[ωB97M-V//r2SCAN+rVV10] amorphous HfO2 with 6.7 OH per nm² after the reaction O-H* + MoCp2H2 → O-MoH(C5H5)2* + H2, reaction MoH(C5H5)2* + H2 → MoH2(C5H5)2* + H* (with that H on an atom that held the fragment), 1.19 nm² supercell (remark: not checked against measurements; one patch of a glass that a learned potential made; the saddle may be that of another motion): transition-state energy relative to the separated reactants = 1.02 eV
[r2SCAN+rVV10] clean Cu(111), reaction [C6H6N]* + Ir(MeCp)(chd) → MeCp* + [C6H6N]Ir(chd) (Ir(MeCp)(chd) = (1,3-cyclohexadiene)(methylcyclopentadienyl)iridium) at a full inhibitor layer of aniline (bound by aniline → C6H6N* + ½ H2; 5.4 per nm²), less one molecule per cell,, 1.48 nm² supercell (remark: not checked against measurements; an inhibitor lifts off the surface, over an unknown barrier; from a constrained structure, not a true saddle; includes a rearrangement of the surface; the products lie above the transition state; the top may be a constrained point on the way into the layer): transition-state energy relative to the separated reactants = 1.93 eV
[optB88-vdW//r2SCAN+rVV10] clean Ru(0001), reaction Ru(tmm)(CO)3 → Ru(tmm)(CO)2* + CO* (Ru(tmm)(CO)3 = tricarbonyl(trimethylenemethane)ruthenium) at a full inhibitor layer of acetone (bound by acetone → C3H5O* + ½ H2; 4.4 per nm²), less one molecule per cell,, 1.57 nm² supercell (remark: not checked against measurements; a lower path may exist; from a constrained structure, not a true saddle; the inhibitors move aside, over an unknown barrier; the top may be a constrained point on the way into the layer): transition-state energy relative to the separated reactants = -0.14 eV, shift of the transition-state energy by the inhibitor, inhibited less uninhibited surface, each at its best site = 3.01 eV
[optB88-vdW//r2SCAN+rVV10] bare W(110), reaction AlMe2(OiPr) → AlC4H10O* + CH3* (AlMe2(OiPr) = isopropoxodimethylaluminium) at a full inhibitor layer of butanethiol (bound by BuSH → C4H9S* + ½ H2; 6.1 per nm²), less one molecule per cell,, 1.48 nm² cell (remark: not checked against measurements; the inhibitors move aside, over an unknown barrier; the reference layer relaxed to a lower form; the top may be a constrained point on the way into the layer): transition-state energy relative to the separated reactants = 0.50 eV, shift of the transition-state energy by the inhibitor, inhibited less uninhibited surface, each at its best site = 3.04 eV
[r2SCAN+rVV10] Si0.5Ge0.5(100):OH,H with OH on Si and H on Ge in each dimer, alternating sides along the row, reaction Ru(tmm)(CO)3 → Ru(tmm)(CO)2* + CO (Ru(tmm)(CO)3 = tricarbonyl(trimethylenemethane)ruthenium) at a full inhibitor layer of (dimethylamino)trimethylsilane (bound by SiMe3(NMe2) + H* → SiC3H9* + C2H7N; 3.3 per nm²), less one molecule per cell,, 1.22 nm² supercell (remark: not checked against measurements; a spectator ligand has slipped on or left its metal; from a constrained structure, not a true saddle; one random arrangement of the alloy; the constraint may raise the top; the true top may be higher): transition-state energy relative to the separated reactants = 1.50 eV, Ea from the adsorbed state = 2.07 eV, shift of the transition-state energy by the inhibitor, inhibited less uninhibited surface, each at its best site = 0.44 eV
[optB88-vdW//r2SCAN+rVV10] clean (110) surface of NiAl, reaction [C4H9S]* + Ru(EtCp)2 → EtCp* + [C4H9S]Ru(EtCp) (Ru(EtCp)2 = bis(ethylcyclopentadienyl)ruthenium) at a full inhibitor layer of butanethiol (bound by BuSH → C4H9S* + ½ H2; 6.5 per nm²), less one molecule per cell,, 0.92 nm² supercell (remark: not checked against measurements; a lower path may exist; an inhibitor lifts off the surface, over an unknown barrier; from a constrained structure, not a true saddle; the reference layer relaxed to a lower form): transition-state energy relative to the separated reactants = 5.23 eV, Ea from the adsorbed state = 6.26 eV
[r2SCAN+rVV10] clean (100) surface of TiN, reaction [C3H4F3S]* + Ru(EtCp)2 → EtCp* + [C3H4F3S]Ru(EtCp) (Ru(EtCp)2 = bis(ethylcyclopentadienyl)ruthenium) at a full inhibitor layer of CF3C2H4SH (bound by CF3C2H4SH → C3H4SF3* + ½ H2; 5.6 per nm²), 1.78 nm² supercell (remark: not checked against measurements; from a constrained structure, not a true saddle): transition-state energy relative to the separated reactants = 11.65 eV, Ea from the adsorbed state = 12.34 eV
[rev-vdW-DF2//r2SCAN+rVV10] clean Mo(110), reaction MoCl5 → MoCl4* + Cl* at a full inhibitor layer of (dimethylamino)dimethyl(octyl)silane (bound by SiMe2(nOct)(NMe2) → SiC12H28N* + ½ H2; 2.6 per nm²), 1.54 nm² supercell (remark: not checked against measurements; from a constrained structure, not a true saddle): transition-state energy relative to the separated reactants = -0.45 eV
[r2SCAN+rVV10] amorphous SiO2 surface with an OH density of 4.1 nm⁻², reaction O-H* + MoO2Cl2 → O-MoO2Cl* + HCl at a full inhibitor layer of phenylphosphonic acid (bound by PhPO3H2 + OH* → PC6H6O3* + H2O; 3.4 per nm²), less one molecule per cell,, 1.45 nm² supercell (remark: not checked against measurements; one patch of a glass that a learned potential made; the slab has a lower form): transition-state energy relative to the separated reactants = -0.01 eV, Ea from the adsorbed state = 1.36 eV, final-state energy with products adsorbed, relative to reactants at infinite separation = -0.03 eV, overall energy change of reaction from isolated reactants to isolated products = 0.00 eV
[r2SCAN+rVV10] clean Pt(111), reaction Hf(NMe2)4 → Hf(NMe2)3* + NMe2* (Hf(NMe2)4 = tetrakis(dimethylamido)hafnium) at a full inhibitor layer of butanal (bound by butanal → C4H7O* + ½ H2; 5.4 per nm²), 1.67 nm² supercell (remark: not checked against measurements; from a constrained structure, not a true saddle; the reference layer relaxed to a lower form): transition-state energy relative to the separated reactants = 2.79 eV, Ea from the adsorbed state = 3.41 eV, shift of the transition-state energy by the inhibitor, inhibited less uninhibited surface, each at its best site = 6.17 eV
[HSE06-D3(BJ)//r2SCAN+rVV10] hexagonal-phase La2O3(0001) hydroxylated to 10.0 OH groups/nm², reaction O-H* + Hf(NMe2)4 → O-Hf(NMe2)3* + HNMe2 (Hf(NMe2)4 = tetrakis(dimethylamido)hafnium), 1.20 nm² supercell (remark: r2SCAN+rVV10 missed its lab check on barriers; a lower path may exist; other bonds change too; the slab has a lower form; the surface has many forms, and lower ones may exist): transition-state energy relative to the separated reactants = -1.92 eV
[ωB97M-V//r2SCAN+rVV10] amorphous Al2O3 surface with an OH density of 7.2 nm⁻², reaction O-H* + MoO2Cl2 → O-MoO2Cl* + HCl at a full inhibitor layer of octylphosphonic acid (bound by OctPO3H2 → OctPO3H2*; 4.5 per nm²), less one molecule per cell,, 1.11 nm² supercell (remark: not checked against measurements; from a constrained structure, not a true saddle; one patch of a glass that a learned potential made; the reference layer relaxed to a lower form; the slab has a lower form; the top may be a constrained point on the way into the layer): transition-state energy relative to the separated reactants = 0.07 eV
[r2SCAN+rVV10] disordered RuO2 on Ru(0001) with an OH density of 3.8 nm⁻² (ruthenium native-oxide model), reaction MoCl5 → MoCl4* + Cl* at a full inhibitor layer of aniline (bound by aniline + OH* → C6H6N* + H2O; 3.8 per nm²), less one molecule per cell,, 1.57 nm² supercell (remark: not checked against measurements; from a constrained structure, not a true saddle; its electronic state is in doubt; one patch of a glass that a learned potential made): transition-state energy relative to the separated reactants = -2.19 eV, shift of the transition-state energy by the inhibitor, inhibited less uninhibited surface, each at its best site = 0.06 eV
[rev-vdW-DF2//r2SCAN+rVV10] amorphous Si3N4 with surface densities of 4.3 NH2 and 4.3 NH per nm², reaction [C8H17O3P]H* + HfCp(NMe2)3 → [C8H17O3P]Hf(C5H5)(NMe2)2* + HNMe2 (HfCp(NMe2)3 = (cyclopentadienyl)tris(dimethylamido)hafnium) at a full inhibitor layer of octylphosphonic acid (bound by OctPO3H2 + NH2* → PC8H18O3* + NH3; 4.3 per nm²), 1.16 nm² supercell (remark: not checked against measurements; from a constrained structure, not a true saddle; its edge-sharing tetrahedra may be unusually reactive; one patch of a glass that a learned potential made; the slab has a lower form): transition-state energy relative to the separated reactants = 5.54 eV, Ea from the adsorbed state = 6.09 eV
[rev-vdW-DF2//r2SCAN+rVV10] clean Ir(111), reaction HfCl4 → HfCl3* + Cl* at a full inhibitor layer of butanethiol (bound by BuSH → C4H9S* + ½ H2; 5.7 per nm²), less one molecule per cell,, 1.59 nm² supercell (remark: not checked against measurements): transition-state energy relative to the separated reactants = 0.60 eV, Ea from the adsorbed state = 1.24 eV, shift of the transition-state energy by the inhibitor, inhibited less uninhibited surface, each at its best site = 1.91 eV, final-state energy with products adsorbed, relative to reactants at infinite separation = -0.25 eV
[HSE06-D3(BJ)//r2SCAN+rVV10] amorphous MoO3 with 4.1 OH per nm² (a model of molybdenum's native oxide), carrying the product of O-H* + MoCl5 → O-MoCl4* + HCl (with that O pulled off the surface), reaction MoOCl4* + H2 → MoHCl4(OH)*, 1.46 nm² cell (remark: not checked against measurements; from a constrained structure, not a true saddle; one patch of a glass that a learned potential made; the precursor's own reaction is doubtful): transition-state energy relative to the separated reactants = 2.20 eV